formula & symmetry & theory & result & experiment \\
\hline
GdNaOs3Si3 & P4/nmm & r2SCAN & density 9.73 g cm⁻³; cohesive energy (E_coh) 5.98 eV per atom; total density of states (TDOS) at E_F 0.286 per eV per atom & - \\
As2BaO16Sr5V2 & P-1 & r2SCAN & magnetic moment 0.00 μ_B/atom & - \\
α-AlF3 & R-3c & r2SCAN & density 3.25 g cm⁻³; formation energy ΔE_cp relative to the most competing phases -3852 meV/atom; cohesive energy (E_coh) 5.42 eV per atom & density = 3.07 g/cm³ (288 to 298 K), cohesive energy = 2067.5 kJ/mol (298 K, enthalpy of atomisation at 298.15 K) \\
Ga2InNa3O6 & C2/m & r2SCAN+rVV10 & bulk modulus K 128 GPa & - \\